DFT results

r2SCAN run on Sc2Co5B4 (Pbam), (100) surface (remark: on (100), next to B and Co) finished: r2SCAN dissociative adsorption energy of H2 (adjacent fragments) = -0.86 eV
r2SCAN run on Mo3Ir5 (Amm2, no. 38) finished: density = 17.82 g cm⁻³, energy relative to the most stable decomposition products = 3 meV atom⁻¹, atomisation energy per atom = 6.92 eV per atom, density of states at the Fermi energy = 0.62 per eV per atom
the study of adsorption in HSE06 (starting from r2SCAN's structures) run on NaBiCl4 (P2/c, no. 13), (100) slab finished: HSE06 adsorption energy of CO = -0.01 eV
PBEsol run on NbMoB (Cmcm, no. 63) finished: formation enthalpy = -0.5 eV per atom
HSE06 with spin-orbit coupling where it matters, at 300 K run on HgBeTe2 (I-42d, no. 122) finished: density of states effective mass of holes calculated with the HSE06 hybrid functional = 0.54 m₀
r2SCAN run on IrTaO4 (I41md), (101) surface (remark: may be polar) finished: surface energy = 1.8 J/m2
HSE06 run on Na3ZnF6 (P2_1/c, no. 14) finished: theoretical minimum direct band gap = 1.31 eV
r2SCAN+rVV10 run on TlHoTe4 (P4/nbm, no. 125) (remark: 4f moments left out) finished: net magnetization = 0.0 μ_B/atom
HSE06 run on HfZr2N4 (Cmcm) finished: maximum phonon frequency ω_max at Γ (HSE06, no NAC) = 720 cm^-1
r2SCAN run on Sc5Pb3 (P6_3/mcm, no. 193), (10-12) slab finished: surface energy = 1.0 J/m2
r2SCAN run on Ni3Zn (P6_3/mmc, no. 194) finished: volume = 11 Å³ per atom
r2SCAN run on W3P (I-42m, no. 121) finished: G = 116 GPa, E-modulus = 309 GPa